DFT results

sodium trihydrogen selenite (NaH3Se2O6) in P2_1/c, (011)-oriented surface, H termination above Se, O, O and H
functional: r2SCAN
energy of filled surface states above the top of the valence band: 0.23 eV
isotropic surface stress f (tensile positive): 0.1 N/m

BaIrP in P213, dilute Al solute
functional: r2SCAN
remark: it replaces P; with a chemical potential of -2.54 eV for the replaced atom
solution enthalpy referenced to the pure solute element: -0.65 eV